Simulation summary

* InGaZnO4 quenched into the amorphous state at 3 K ps⁻¹, O atom (bonded to 1 In, 1 Ga and 2 Zn; 2.93 Å from the defect) at interstitial H (charge +1; as a hydroxyl; nearest metals Zn at 2.4 Å, Zn at 2.5 Å, In at 2.6 Å, In at 2.8 Å and Ga at 3.3 Å): LAK on r²SCAN geometries (remark: such values missed their lab check; a learned potential made the glass) C_Q (e²qQ/h) of ¹⁷O -1.31 MHz